- pair of bare Co(0001) and, as its reference, amorphous HfO2 with 6.7 OH/nm², initial uptake of tetrakis(dimethylamido)hafnium after the inhibitor 3-hexyne (100 Pa; a full layer wherever it stays), gas-phase precursor at a pressure of 10 Pa: transition-state theory on optB88-vdW//r2SCAN+rVV10 (no better than guessing on published processes) (remark: r2SCAN+rVV10 missed its lab check on sticking probabilities; first steps on ideal surfaces, not a film's selectivity; one patch of a glass that a learned potential made; this approach missed its lab check on selectivity; uptake on Co(0001) is rough) decadic logarithm of the uptake rate ratio r(Co(0001))/r(HfO2) at 150 °C -26.2, decadic logarithm of the uptake rate ratio r(Co(0001))/r(HfO2) at 250 °C -23.0, decadic logarithm of the uptake rate ratio r(Co(0001))/r(HfO2) at 350 °C -20.7